1. a-InGaZnO4 (cooling rate 270 K/ps), O atom (bonded to 3 In; 2.75 Å from the defect) at an O vacancy holding two H (charge 0; as two H on metals; the missing O was bonded to 2 In and 2 Zn; nearest metals Zn at 1.8 Å, Zn at 2.0 Å, In at 2.2 Å, Ga at 3.4 Å and Ga at 3.5 Å): HSE06 on r2SCAN geometries (remark: such values missed their lab check; a learned potential made the glass; includes a lasting rearrangement of the glass) ¹⁷O quadrupolar coupling constant C_Q 5.93 MHz
2. SiH3(NMe2) adsorbed on hydroxylated monoclinic HfO2(001), with 7.6 bridging OH per nm², intact molecule, surface coverage 0.95 nm^-2: r2SCAN+rVV10 (remark: partly dissociated, with a bond stretched by over 18%) slab deformation energy 0.85 eV, adsorbate deformation energy 2.72 eV, interaction energy of the deformed adsorbate and surface -4.58 eV, change in nonlocal dispersion energy on adsorption -0.53 eV
3. amorphous SiO2 after drying, with exposed, strained Si and a free OH coverage of 1.4 per nm², reaction O-H* + AsH3 → O-AsH2* + H2, slab cell with a surface area of 1.45 nm²: r2SCAN+rVV10 (remark: one patch of a glass that a learned potential made; the slab has a lower form) atoms-in-molecules (AIM) charge of the reacting O atom at the transition state -1.48 e, atoms-in-molecules (AIM) charge of the reacting As atom at the transition state 1.11 e
4. cyclo[CCHCHCHCHCH]_ad + O_ad → cyclo[CCCHCHCHCH]_ad + OH_ad on the (10-11) surface of Ru: RPBE//rev-vdW-DF2 ΔE‡ from the separately adsorbed reactants 1.58 eV
5. Si(100)-(2×1), with one H on each dimer atom, band of the antisymmetric C-H stretch of CH3 bonded to Si (6 modes per cell) at the reacting site after the step Si-H* + SiMe3Cl → Si-SiMe3* + HCl, 1.2 nm² cell: PBEsol (remark: not checked against measurements; the product may have lower forms; rough, from few k-points) per-cell infrared absorption intensity summed over x and y in the surface plane 16 km/mol
6. AlI_ads + H_ads → Al_ads + HI_ads on the (111) surface of molybdenum: harmonic transition-state theory on r2SCAN+rVV10//rev-vdW-DF2 (remark: the same calculation in rev-vdW-DF2 missed its lab check on barriers; only an estimate, as no saddle converged) log10(k_f/s⁻¹) at 200 °C, per site at unit coverages -11.1, log10(k_f/s⁻¹) at 300 °C, per site at unit coverages -6.8, log10(k_f/s⁻¹) at 400 °C, per site at unit coverages -3.8, log10 of the site-normalized backward rate constant in s⁻¹ at unit coverages, 300 °C 9.1